First-principles data

Task: estimate the r2SCAN+rVV10 result for N₂O adsorbed on TiN(111) with a full monolayer of NH at the next N lattice sites (molecular adsorbate, areal density 1.08 nm⁻²) (remark: an idealized termination).
Answer: Bader charge on the adsorbate (net, positive for electron loss) -0.02 e and work function shift upon adsorption 0.01 eV

Q: What does ωB97M-V//r2SCAN+rVV10 give for H2 adsorbed on a-Al₂O₃ (OH coverage 7.2 nm⁻²) after Ru(dmbd)(CO)₃(g) → Ru(dmbd)(CO)₂(ads) + CO(g) (lateral cell area: 1.11 nm²) (remark: not checked against measurements; one patch of a glass that a learned potential made; the slab has a lower form)?
A: The molecular ΔE_ads (negative for binding) is -0.12 eV.